Calculations on Ta3In2Cl9 (C2/m) with r²SCAN+rVV10 yield a bulk modulus B0 of 21 GPa. Calculations on Al4Zn3AgLa2 (P-4m2) with r²SCAN yield a bulk modulus B0 of 79 GPa. With r²SCAN+rVV10, we obtain for HgBiN (C2/m) a bulk modulus B0 of 16 GPa. With r²SCAN, we obtain for GaY6Se3S2 (C2/m) a bulk modulus B0 of 80 GPa. With r²SCAN, we obtain for ZrCa6O8 (Fm-3m) a bulk modulus B0 of 108 GPa. With r²SCAN, we obtain for Ga2Ni6Er3 (Im-3m) a bulk modulus B0 of 116 GPa. With r²SCAN+rVV10, we obtain for 6R-lead iodide (R-3m) a bulk modulus B0 of 14 GPa. Experiment gives PbI2 (CdI2 type, P-3m1) a bulk modulus of 14.71 GPa (298 K, isothermal, Hill average of single-crystal elastic constants, Brillouin scattering). Calculations on Co2SeO3F2 (Pnma) with r²SCAN+U yield a bulk modulus B0 of 81 GPa. Calculations on Ga3CuZr2 (Cm) with r²SCAN yield a bulk modulus B0 of 128 GPa. With r²SCAN, we obtain for GaInAg2Ba (Imm2) a bulk modulus B0 of 52 GPa. Calculations on Ni6YP4 (P-6m2) with r²SCAN yield a bulk modulus B0 of 181 GPa. With r²SCAN+rVV10, we obtain for C8H8O2 (P-1) a bulk modulus B0 of 14 GPa. With r²SCAN, we obtain for Ir2RhCo (I-4m2) a bulk modulus B0 of 297 GPa. Calculations on SnFeAg2Se4 (Pmn21) with r²SCAN+rVV10 yield a bulk modulus B0 of 53 GPa. With r²SCAN, we obtain for Zn2AuMg8 (Immm) a bulk modulus B0 of 53 GPa. Calculations on MnFeO4B (Pnma) with r²SCAN+U yield a bulk modulus B0 of 151 GPa.